DFT results

the Rh(CO)2* fragmentation step giving Rh(CO)* + CO* on an Rh(100) slab was studied in rev-vdW-DF2 (remark: an earlier saddle may be higher), where its Rh-O distance in the transition state (breaking bond) equals 3.03 Å, its magnitude of the transition state's imaginary frequency (rigid slab) equals 49 cm-1, its net Bader charge on the adsorbate in the transition state equals -0.51 e and its zero-point correction to the forward barrier equals -0.03 eV.